DFT results

1. non-crystalline germanium-tellurium-selenium (32 at.% Ge, 38 at.% Te and 30 at.% Se): r2SCAN+rVV10 (remark: a learned potential made the glass) gravimetric density 4.851 g/cm^3, Young's modulus 19.0 GPa, ⟨CN⟩ 2.69, mean bond distance 2.534 Å, formation energy per atom (E_form) -0.0525 eV/atom
2. amorphous Sn67Zn33 oxide: r2SCAN+rVV10 (remark: a learned potential made the glass) gravimetric density 6.313 g/cm^3, Young's modulus 118 GPa, average cation CN 5.33, mean bond distance 2.045 Å, formation energy per atom (E_form) -1.70 eV/atom